DFT results

Task: estimate the r2SCAN result for Ti2GeSi3 (Pmmn).
Answer: elastic stiffness C44 119 GPa, elastic stiffness C55 105 GPa and elastic stiffness C66 132 GPa